DFT results

crystal; system; theory; remark; result
layered hexagonal (held flat) Al0.67Sc0.33N with Ga on 8.33% of the cation sites; clamped to the wurtzite phase's (0001) plane at -1% biaxial strain, one quasi-random Al28Sc16Ga4N48 cell; DFT-LDA; not checked against measurements; "a-axis length 3.215 Å; c 4.493 Å"
gas-phase ion-pair formation e⁻ + HfMe(OMe) → HfMe⁺ + OCH3⁻ + e⁻; -; B2GP-PLYP-D3(BJ)//ωB97X-D3(BJ); not checked against measurements; Eth (thermochemical, 0 K) 10.16 eV